Computed values

formula  symmetry  theory  result
Mn₃PSe₈  R3̄m  r²SCAN+rVV10  Mn–Se nearest-neighbor distance 2.46 Å; P–Se nearest-neighbor distance 2.46 Å
Cu₂HfP₂  P3̄m1  DFT-r2SCAN  Cu–P nearest-neighbor distance 2.30 Å; Hf–P nearest-neighbor distance 2.66 Å
PdBaAs  P6̄m2  r²SCAN+rVV10  Pd–As nearest-neighbor distance 2.51 Å; Ba–Pd nearest-neighbor distance 3.45 Å
DySe₂  P4/nmm  DFT-r2SCAN  smallest selenium–selenium separation d_min 2.87 Å; Dy–Se nearest-neighbor distance 2.96 Å